First-principles data

We ran MS2 on FeRuSiZr in F-43m and found that its theoretical energy band gap is 0.97 eV.
When Ir2TaW3 in Cmmm (same cell size and shape as TaW3Cu2) is calculated with r²SCAN, the theoretical energy band gap is 0.00 eV.
When Cr10W in C2/m (+1% equibiaxial strain in (010)) is calculated with HSEsol, the theoretical energy band gap is 0.00 eV.
When In2Sn5 in R-3m is calculated with HSE06, the theoretical energy band gap is 0.00 eV.
We ran HSE06 on Nb2PdTe6 in C2/m (-1.5% [010] uniaxial strain) and found that its theoretical energy band gap is 0.00 eV.
When PdTe2 in Pa-3 is calculated with SCAN, the theoretical energy band gap is 0.00 eV. As measured, PdTe2 (C6, P-3m1) has a band gap of 0 eV (a metal, no gap).
We ran DSH on C7H8P2O2 in P-1 and found that its theoretical energy band gap is 2.49 eV.
We ran r²SCAN on Pb4Se7Zn3 in R3m (at p = 4 GPa) and found that its theoretical energy band gap is 0.00 eV.
When CrIn in P4/nmm is calculated with LDA (remark: not the ground state; doubtful), the theoretical energy band gap is 0.00 eV.
When P3SbSn2Zn2 in C2 is calculated with HSE06, the theoretical energy band gap is 1.03 eV.
When BaO8V3 in C2/m (+1% equibiaxial strain in (001)) is calculated with PBEsol, the theoretical energy band gap is 0.00 eV.
When P5SbSr6 in P31m is calculated with B3PW91, the theoretical energy band gap is 1.45 eV.